[DD-RSH-CAM] NaCdPO4 (sodium cadmium phosphate) (space group I-4), (100) in-plane biaxial strain of +3%: calculated Eg (direct) = 8.229 eV
[r²SCAN0] GaInS2 (space group Pmn21), under uniaxial strain of -0.8% in the [010] direction: calculated Eg (direct) = 3.730 eV